At the DFT-HSE06 level, an Y–vacancy defect pair (YAl–VAl) in AlN (aluminum nitride) (charge -2, spin 1/2, about Cs symmetry, nucleus: N with 3 Al at 1.80 to 1.82 Å, 3.44 Å from the atom with the most spin, mean of 2 alike) shows a ¹⁴N Fermi contact hyperfine constant of 1.52 MHz, an axial part b of the ¹⁴N hyperfine interaction (A∥ = a_iso + 2b) of 0.92 MHz, a CQ(¹⁴N) of -0.64 MHz, an asymmetry parameter of the electric-field-gradient (EFG) tensor of 0.52, a spin density integrated over the atom's Voronoi cell of 0.016 electrons and a s-orbital spin population in the atom's PAW sphere of 0.001 electrons.